First-principles data

Formula  System  Method  Remark  Core-level Ir 4f7/2 binding energy (from the Fermi level, calibrated to one measured line) [eV]  Core-level Ir 4f7/2 binding-energy shift (relative to the substrate's own line) [eV]
pristine iridium (111) substrate  surface Ir atom (bonded to 9 Ir, and to 2 C of the adsorbate; 0.2 Å above the adsorbate-free surface's top heavy atom; one of 2 alike) beside reacted MgCp2 (split into C5H5Mg (on Ir) and C5H5 (on Ir)), surface concentration Γ = 0.98 nm⁻²  RPBE ΔSCF on r2SCAN+rVV10 geometries  its lab check passed, but had no case like this; other products may be lower  60.62  -0.19